{"formula": "cubic CsO4Cl", "case": "(001)-plane biaxial strain: +0.8%", "xc": "PW91", "strain energy [meV atom⁻¹]": 0.221, "average in-plane stress (tensile positive) [GPa]": 0.202}